Simulation summary

According to r²SCAN, the (010) surface of Sc2CrB6 (space group Pbam) (ending in half a plane of B over half a plane of B and B) has a direction-averaged surface stress (tensile positive) of 0.9 N/m.
At the r²SCAN level, CsCl-type AuZn (100) (half a layer of Au termination above Zn) shows a direction-averaged surface stress (tensile positive) of 1.5 N/m.
According to r²SCAN, CaN2 (001) (space group I4/mmm, No. 139) (N termination above Ca) has a direction-averaged surface stress (tensile positive) of 1.4 N/m.
At the r²SCAN level, the (100) surface of Ca3InP3 (space group Pnma) (ending in half a plane of P over Ca, Ca, P, Ca, InP, InP, Ca, P, Ca, Ca and 2 P) shows a direction-averaged surface stress (tensile positive) of 0.9 N/m.
According to r2SCAN+rVV10, Ba3AlAs3 (001) (space group Cmce, No. 64) (Ba termination above 2 Ba) has a direction-averaged surface stress (tensile positive) of 0.7 N/m.
At the r²SCAN level, Ba2Zn2O2TeSe (11-20) (space group P3m1, No. 156) (Ba2Zn2O2TeSe termination above Ba2Zn2O2TeSe) shows a direction-averaged surface stress (tensile positive) of -0.2 N/m.
According to r²SCAN, the (01-12) surface of SrMo6S8 (space group R-3) (ending in half a plane of S over Mo) has a direction-averaged surface stress (tensile positive) of 0.6 N/m.
According to r²SCAN, YCo2AsN (001) (space group Cmcm, No. 63) (half a layer of YAs termination above Co) has a direction-averaged surface stress (tensile positive) of 1.3 N/m.
According to r²SCAN, CoPd2Pt2 (101) (space group I4/mmm, No. 139) (half a layer of Co termination above Pd) has a direction-averaged surface stress (tensile positive) of 2.0 N/m.
According to r²SCAN, TiCr2AlC2 (10-10) (space group P63/mmc, No. 194) (0.5 Al (out of TiAl) termination above Cr (out of CrC), C (out of CrC), TiAl0.5 (out of TiAl) and CrC) has a direction-averaged surface stress (tensile positive) of 1.8 N/m.
According to r²SCAN, TaFe2 (10-11) (space group P63/mmc, No. 194) (half a layer of Fe termination above 2 Fe) has a direction-averaged surface stress (tensile positive) of 2.3 N/m.
At the r2SCAN+rVV10 level, La6Bi5Te (10-1) (space group C2/m, No. 12) (La6Bi5Te termination above La6Bi5Te) shows a direction-averaged surface stress (tensile positive) of 0.8 N/m.
At the r²SCAN level, TaSiAs (001) (space group P4/nmm, No. 129) (As termination above Ta) shows a direction-averaged surface stress (tensile positive) of 2.5 N/m.
At the r²SCAN level, YAlSi2 (10-12) (space group P-3m1, No. 164) (Al termination above YSi2) shows a direction-averaged surface stress (tensile positive) of 1.3 N/m.
According to r²SCAN, HfZrN2 (0001) (space group P63/mmc, No. 194) (half a layer of Zr termination above N) has a direction-averaged surface stress (tensile positive) of 0.2 N/m.
According to r2SCAN+rVV10, DySBr (013) (space group Pmmn, No. 59) (Br termination above Dy, Br, 2 S, Dy and Br) (remark: 4f levels left out) has a direction-averaged surface stress (tensile positive) of 0.3 N/m.
At the r²SCAN level, BaPdAuIn2 (101) (space group P4/nmm, No. 129) (Ba termination above PdIn) shows a direction-averaged surface stress (tensile positive) of 0.6 N/m.
According to r2SCAN+rVV10, BaMg2P2 (10-11) (space group P-3m1, No. 164) (Mg termination above P) has a direction-averaged surface stress (tensile positive) of 0.5 N/m.
At the r²SCAN level, Sr3W2O9 (001) (space group C2/c, No. 15) (Sr termination above 3 O) shows a direction-averaged surface stress (tensile positive) of -0.5 N/m.
At the r²SCAN level, the (010) surface of Ba3Nb16O23 (space group Cmmm) (ending in BaO5 over 2 Nb) shows a direction-averaged surface stress (tensile positive) of 2.1 N/m.
At the r²SCAN level, FeGa5 (001) (space group I4/mcm, No. 140) (half a layer of Ga termination above 2 Ga) shows a direction-averaged surface stress (tensile positive) of 1.0 N/m.
According to r²SCAN, LaNiSn2 (010) (space group Cmcm, No. 63) (Sn termination above La) has a direction-averaged surface stress (tensile positive) of 0.5 N/m.
At the r²SCAN level, Sc6GeS4 (001) (space group Cmcm, No. 63) (half a layer of Sc termination above S and Sc) shows a direction-averaged surface stress (tensile positive) of 0.6 N/m.
At the r²SCAN level, Sr3Ir2C (131) (space group C2/c, No. 15) (Sr3Ir2C termination above Sr3Ir2C) shows a direction-averaged surface stress (tensile positive) of 1.2 N/m.